Calculated properties

PBEsol run on zinc monoxide, interstitial Fe atom, charge +2, 4 unpaired electrons finished: nearest-neighbor Fe–O distance = 1.85 Å, Fe–O distance (2nd to 3rd nearest O atoms) = 2.22 Å, 4th to 5th shortest Fe–O interatomic distance = 2.24 Å, nearest-neighbor Fe–Zn distance = 2.42 Å, Fe–Zn distance (2nd to 3rd nearest Zn atoms) = 2.57 Å